Calculated properties

beta-tin Ge was studied in PW91 (remark: doubtful: it includes the strain energy of another functional's geometry), where its energy relative to the lonsdaleite phase equals 223.0 meV/atom.